According to r2SCAN on HSE06 geometries, Ti on B's site in BN (F-43m) (charge -1, spin 1, about Td symmetry, nucleus: B with 4 N at 1.53 to 1.57 Å, 5.13 Å from the atom with the most spin, mean of 12 alike) (remark: in a test radical the isotropic part was over 25% off the all-electron value) has an isotropic ¹¹B hyperfine coupling a of 0.33 MHz and an axial ¹¹B hyperfine coupling b (A∥ = a + 2b) of 0.14 MHz.